Calculated properties

FeGa (Pm-3m), Pb incorporated on the Ga sublattice, 1 out of 16 by SevenNet-l3i5 (machine-learned potential) -> substitution energy E_sub 2.59 eV
anti-ThCr2Si2-type BiLa2O2, Sb incorporated on the Bi sublattice, 1 out of 5 by DFT-PBEsol -> substitution energy E_sub -0.07 eV
Al2Ga2NP3 (C2), Ge incorporated on the N sublattice, 1 out of 4 by MACE-MPA-0+D3(BJ) (machine-learned potential) -> substitution energy E_sub 2.58 eV
Ge5Si3Sn2 (Cm), Sb incorporated on the Sn sublattice (site 2 of 2), 1 out of 6 by AM05 (remark: doubtful: it includes the strain energy of another functional's geometry) -> substitution energy E_sub 0.53 eV
HgS (P63mc), As incorporated on the S sublattice (site 1 of 2), doped at 1 in 16, biaxially strained by +0.75% in the (0001) plane by MACE-MPA-0 (machine-learned potential) -> substitution energy E_sub 0.84 eV
GaInP2 (R3m), Pb incorporated on the In sublattice (site 1 of 2), 1 out of 8 by PBE+D3 (remark: doubtful: it includes the strain energy of another functional's geometry) -> substitution energy E_sub 1.52 eV
AsBr2RbSn2 (P-6m2), S incorporated on the Br sublattice, 1 out of 8 by DFT-PBE (remark: doubtful: it includes the strain energy of another functional's geometry) -> substitution energy E_sub 0.95 eV
HfZr2TiN4 (P2/m), Mo substituting for Zr (site 2 of 2), 1 in 8 by MACE-MPA-0 (machine-learned potential) -> substitution energy E_sub 2.60 eV
AuGe2SbTe5 (P3m1), Bi incorporated on the Ge sublattice (site 1 of 2), 1 out of 8 by rVV10 -> substitution energy E_sub -0.15 eV
beta-Si2W, vanadium incorporated on the W sublattice, 1 out of 9 by optB88-vdW (remark: doubtful: it includes the strain energy of another functional's geometry) -> substitution energy E_sub -0.94 eV
Hf2N6Nb3Ti (P3m1), S incorporated on the N sublattice (site 1 of 6), 1 out of 24 by DFT-PBE -> substitution energy E_sub 3.01 eV
wurtzite BN, O incorporated on the N sublattice, 1 out of 18 by DFT (LDA) -> substitution energy E_sub 2.93 eV